{"formula": "missing O atom near the interface of an Al2O3 film on Al0.25Ga0.75N(0001)", "case": "3.2 Å into the amorphous Al2O3 from interface 2, the N face, (000-1), of Al0.25Ga0.75N against Al2O3, at a site bonded to 3 Al", "xc": "r2SCAN", "remark": "one site in one model; includes a wider rearrangement of the stack; not converged with the cell's size; a lower structure may be missing; the same calculation in HSE06 missed its lab check", "trap energy E_T − E_V for the +2/+1 transition, with respect to the Al0.25Ga0.75N valence band [eV]": 2.14}
{"formula": "H interstitial at Si3N4/polar Al0.25Ga0.75N interfaces", "case": "5.0 Å into the amorphous Si3N4 from interface 1, the metal face, (0001), of Al0.25Ga0.75N against Si3N4, bonded to 1 N at charge +1, bonded to 1 Si at charge -1", "xc": "TASK", "remark": "one site in one model; its depth differs with its charge; the same calculation in HSE06 missed its lab check", "trap energy E_T − E_V for the +1/-1 transition, with respect to the Al0.25Ga0.75N valence band [eV]": 2.71}